When gaseous AlMe(acac) (name: (acetylacetonato)(methyl)aluminium) is calculated with ωB97M-V without VV10//ωB97X-D3(BJ), the μ is 4.83 D.